Calculated properties

Within r2SCAN, an added W atom in TaB2 (P6/mmm) (having taken the site of one B, which it pushed off) is found to have a magnetic moment of W of 0 μB, a relaxation volume of 29.2 Å³ and a shortest W-B distance of 2.02 Å.